Compound  measured  Method  Density [g/cc]  Average nearest-neighbor distance [Å]  Lattice parameter along the a axis [Å]  c [Å]  Mean distance d_avg of the 4 nearest atoms from the V site [Å]
wakefieldite (YVO4)  density = 4.22 g/cm³ (298 K), a = 7.123, c = 6.292 Å (zircon type)  PBEsol  4.290  1.805  7.111  6.242  1.708